At the HSE06-D3(BJ)//r2SCAN+rVV10 with a CCSD(T) cluster correction level, the etch step (*O)2SiF2 + HF(g) + H2O(g) → (*O)SiF3 + *OH + H2O(g) (HF breaking the Si-O back bond, with H2O as the proton's relay) on (0001) face of alpha-quartz SiO2 bearing 9.7 fluorine atoms per square nanometer (in-plane cell area of 1.44 nm²) (remark: r2SCAN+rVV10 missed its lab check on barriers; a barrierless path may exist; the saddle may be that of another motion) shows an intrinsic activation barrier (referenced to the adsorbed reactants) of 0.94 eV, a TS energy relative to isolated reactants of 0.29 eV and an E(TS) − E(adsorbed products) of 0.72 eV.
According to RPBE//r2SCAN+rVV10, the etch step (*Si)SiI3 → *SiI + SiI2(g) (SiI2 leaving; once the site has reacted with 2 HI) on dimerized Si(100)-(2×1) with one terminal Si-H bond per dimer atom (in-plane cell area of 1.18 nm²) (remark: r2SCAN+rVV10 missed its lab check on barriers) has an energy barrier of 1.13 eV and a maximum energy increase from any state to any later state along the reaction path, counting desorption of 1.13 eV.
According to HSE06-D3(BJ)//r2SCAN+rVV10, the reaction AlCl3(g) → AlCl2* + Cl* (dissociative adsorption) at the two atoms of one dimer (bare Ge and bare Ge) on otherwise H-covered Ge(001) with a (2×1) reconstruction (surface supercell of 2.56 nm²) (remark: r2SCAN+rVV10 missed its lab check on barriers; no saddle was found) has a transition-state energy relative to the adsorbed state of 0.42 eV.